First-principles data

- β-Si3N4(0001) (OH: 6.0 nm⁻², NH: 6.0 nm⁻²), etch step (*N)Si(OH)3 + H2O(g) → *NH + Si(OH)4(g) (H2O breaking the last Si-N back bond, with a neighbouring group of the surface as the proton's relay; once the site has reacted with 2 H2O), cell area 1.50 nm²: HSE06-D3(BJ)//r2SCAN+rVV10 with a CCSD(T) cluster correction (remark: r2SCAN+rVV10 missed its lab check on barriers; the reference surface relaxed to a lower form; the surface is metastable, as it has a lower form) activation barrier (from the adsorbed state) 1.91 eV, transition-state energy (relative to the separated reactants) 1.32 eV, reverse barrier (from the adsorbed products) 2.03 eV
- Si(100)-(2×1), with one H on each dimer atom, etch step (*Si)SiBr3 → *SiBr + SiBr2(g) (SiBr2 leaving; once the site has reacted with 2 HBr), 1.18 nm² cell: RPBE//r2SCAN+rVV10 (remark: r2SCAN+rVV10 missed its lab check on barriers; the saddle may be that of another motion) activation barrier 1.25 eV
- amorphous SiO2 with 1.4 × 10¹⁴ free OH groups/cm², etch step (*O)SiF3 + H2O(g) → *OH + SiF3(OH)(g) (H2O breaking the last Si-O back bond; once the site has reacted with 2 HF), Si site with initial Si-F bond lengths of 1.56, 1.57 and 1.58 Å and Si-O of 1.59 Å, cleavage of the 1.59 Å bond, 1.45 nm² surface cell: RPBE//r2SCAN+rVV10 (remark: r2SCAN+rVV10 missed its lab check on barriers; a higher saddle may lie on the way; one patch of a glass that a learned potential made; one site of one small amorphous model; the surface is metastable, as it has a lower form) activation barrier (from the adsorbed state) 1.20 eV, transition-state energy (relative to the separated reactants) 1.19 eV, reverse barrier (from the adsorbed products) 1.11 eV
- Ge(111), with one H on each top Ge atom, etch step (*Ge)3Ge(CH3) + HF(g) → (*Ge)2GeF(CH3) + *GeH (HF breaking the Ge-Ge back bond), 1.25 nm² cell: r2SCAN+rVV10 (remark: this method missed its lab check on barriers) activation barrier (from the adsorbed state) 2.01 eV, transition-state energy (relative to the separated reactants) 1.84 eV, reverse barrier 1.32 eV